{"formula": "filled skutterudite NdPt₄Ge₁₂", "case": "(310) surface", "xc": "r²SCAN", "surface energy per unit area [J/m2]": 1.1}
{"formula": "Ce(NH₂)N", "sg": "P2₁/m", "xc": "r2SCAN+rVV10", "magnetization M [μB per atom]": 0.0}